First-principles data

When monoclinic HfPt$_2$Se$_6$ (C2/m) is calculated with r2SCAN+D3(BJ) (remark: doubtful), the k at 589 nm is 1.645.
We ran PBEsol on Cr (Im-3m) (+1% biaxial strain in the (001) plane, other dimensions held) (remark: doubtful: two programs disagree under PBEsol) and found that its k at 589 nm is 4.162 and its k at 193 nm is 1.606.
When 4H-germanium (P6$_3$/mmc) (+3% shear strain between [11-20] and [1-100]) is calculated with PBEsol, the k at 589 nm is 1.952, the RI at 193 nm is 0.795 and the k at 193 nm is 2.555. As measured, unstrained Ge (diamond, Fd-3m) has a refractive index of 4 (298 K).
When tetragonal Tl$_4$CdHgSi$_2$Se$_8$ (P$\bar{4}$2m) (on the lattice of Tl4CdHgSi2Te8) is calculated with SOGGA11-X (remark: doubtful), the k at 589 nm is 0.000.
We ran r2SCAN+D4 on elemental silicon-II (remark: doubtful) and found that its k at 589 nm is 4.375.
We ran rev-vdW-DF2 on orthorhombic germanium(II) sulfide (remark: doubtful) and found that its k at 589 nm is 1.084.
We ran r2SCAN on orthorhombic In$_4$AlP$_4$Sb (Imm2) (-3% biaxial strain in the (001) plane) (remark: doubtful) and found that its k at 589 nm is 0.258.
We ran r2SCAN on hexagonal Hf$_6$CrSn$_2$ (P$\bar{6}$2m) (remark: doubtful: two programs disagree under PBEsol) and found that its k at 589 nm is 2.653.
When orthorhombic CoB (cobalt monoboride) (Pnma) (+1.5% biaxial strain in the (100) plane) is calculated with PBEsol (remark: doubtful: two programs disagree under PBEsol), the k at 589 nm is 3.781 and the k at 193 nm is 1.980.
We ran r2SCAN on orthorhombic HfCuPb (Pnma) (remark: doubtful) and found that its k at 589 nm is 2.929.
We ran HSE06 on cubic KBaHgSb (P$\bar{4}$3m) (remark: doubtful) and found that its k at 589 nm is 2.522.
When Ti2VMoS8 (Pmm2) is calculated with rev-vdW-DF2 (remark: doubtful), the k at 589 nm is 1.282.